DFT results

Crystal & System & Functional & Shortest bond length between an N atom of the adsorbate and an Ir atom of the surface [Å] \\
\hline
NH on the 0.25 ML fcc-O (2×2) precovered Ir(111) surface & coverage 0.98 per nm², intact & vdW-DF2 & 2.03 \\